First-principles data

We ran r2SCAN+rVV10 with HSE06 band edges on a Be (0001)/rock salt-type MgO (110) stack and found that its electron barrier is 2.76 eV.
We ran r2SCAN+rVV10 with HSE06 band edges on a phosphorene/MoSi2N4 heterobilayer (remark: this method failed a lab check: barrier for holes) and found that its hole barrier from the lower sheet into the upper is -0.610 eV.
When Li(110) on SrF2(111) (fluorite structure) is calculated with r2SCAN+rVV10 with HSE06 band edges, the electron barrier is 1.56 eV.
When a film of Sb3Tc on a-Al2O3 is calculated with r2SCAN meta-GGA (remark: a learned potential made the glass; this method failed a lab check: effective work function on HfO₂), the effective work function is 4.690 eV.